Simulation summary

According to HSE06@PBE, Na4RuIrO6 [C2] (+0.5% strain applied along the [100] axis) has a total magnetic moment per atom of 0.25 μB per atom.
At the PBEsol level, ZrTiN2 [R-3m] (+3% biaxial strain in the (0001) plane) shows a near-Fermi-level density of states (DOS, window half-width ≈ 0.2 eV) of 0.378 states/eV per atom, an E(ε) − E(0) of 26.42 meV per atom and a mean in-plane stress σ∥ (positive = tensile) of 13.07 GPa.
According to PBE, SnGeSeTe [P4/mmm] (remark: without LO-TO splitting) has a maximum zone-center phonon frequency (no LO-TO splitting) of 102 cm-1.
At the PBEsol level, In2GaP3 [Imm2] (-2.4% strain applied along the [001] axis) (remark: without LO-TO splitting) shows a maximum zone-center phonon frequency (no LO-TO splitting) of 363 cm-1.
According to PBE, orthorhombic ZnSiN2 [Pna21] has an average volume per atom of 10.6 A^3/atom.
At the LDA level, ZrWSe2S2 [P3m1] (remark: doubtful) shows a near-Fermi-level density of states (DOS, window half-width ≈ 0.2 eV) of 0.177 states/eV per atom.
At the r2SCAN level, Y2Zr2O7 pyrochlore (-0.8% (001) biaxial strain) shows a computed min. direct gap of 3.358 eV.
At the WC level, AuIn2Sb2 [P-1] (-0.75% biaxial strain in the (001) plane) shows a near-Fermi-level density of states (DOS, window half-width ≈ 0.2 eV) of 0.393 states/eV per atom.
At the PBEsol level, MgSiSb2 [R-3m] shows an average volume per atom of 23.5 A^3/atom.
According to r2SCAN, Cr3Ge [Pm-3m] (-2.25% (111) biaxial strain) has a mean Fermi speed of 2.665 10⁵ m/s, an E(ε) − E(0) of 16.89 meV per atom and a mean in-plane stress σ∥ (positive = tensile) of -9.861 GPa.
At the LDA level, ordered W0.5Mo0.5O2 [Cmmm] shows a near-Fermi-level density of states (DOS, window half-width ≈ 0.2 eV) of 0.282 states/eV per atom.
At the PBE+U level, Sr4V2TlO9 [Fmm2] shows a largest local spin magnetic moment μ_spin of 0.830 μB.
According to r2SCAN, RbGeI3 [Pm-3m] has a bulk modulus K of 20 GPa.
At the LDA level, MgPb3O4 [I4mm] (+2.25% (001) biaxial strain, out-of-plane dimension fixed) shows a me* of 0.45 mₑ.
According to PBE, CrCoP [Pmn21] has a largest local spin magnetic moment μ_spin of 1.870 μB.
At the PBEsol level, In4P2NSb [R3m] (+1% (0001) biaxial strain) shows an average volume per atom of 25.1 A^3/atom.